r²SCAN gives the (001) surface of Ca3GeO in Pnma (ending in 2 Ca over Ca) (remark: The ionisation energy lies outside the usual range, so it may be wrong) a calculated surface band gap of 0.14 eV.
r²SCAN predicts that Mo2K2O7(010) surface in P-1 (outermost layer 2 O, subsurface K, from the bulk band edges) has a valence band maximum below the vacuum level of 7.46 eV.